DFT results

Within r2SCAN shifted to the HSE06 gap, BiCaO₂At [I4mm] is found to have a theoretical onset–gap separation (E_onset − E_gap) of 0.46 eV, an optical absorption edge at 10 μm⁻¹ (direct transitions only) of 3.27 eV, a direct absorption coefficient at 589 nm of 0.00 per μm and a limiting efficiency of a 0.5-micrometre-thick solar cell based on the direct absorption spectrum of 11.8 %. RbPbSb [P63mc] was studied in r2SCAN shifted to the HSE06 gap with spin–orbit coupling, where its theoretical onset–gap separation (E_onset − E_gap) equals 0.05 eV, its optical absorption edge at 10 μm⁻¹ (direct transitions only) equals 1.25 eV, its direct absorption coefficient at 589 nm equals 28 per μm and its limiting efficiency of a 0.5-micrometre-thick solar cell based on the direct absorption spectrum equals 5.5 %. Within r2SCAN+rVV10 shifted to the HSE06 gap, PdCu₂TlCl₈ [P1̄] is found to have a theoretical onset–gap separation (E_onset − E_gap) of 0.02 eV, an optical absorption edge at 10 μm⁻¹ (direct transitions only) of 0.98 eV, a direct absorption coefficient at 589 nm of 23 per μm and a limiting efficiency of a 0.5-micrometre-thick solar cell based on the direct absorption spectrum of 28.4 %. Within r2SCAN+rVV10 shifted to the HSE06 gap, RbLiNbBr6 [P-31c] is found to have a theoretical onset–gap separation (E_onset − E_gap) of 0.01 eV, an optical absorption edge at 10 μm⁻¹ (direct transitions only) of 1.65 eV, a direct absorption coefficient at 589 nm of 0.00 per μm and a limiting efficiency of a 0.5-micrometre-thick solar cell based on the direct absorption spectrum of 10.4 %.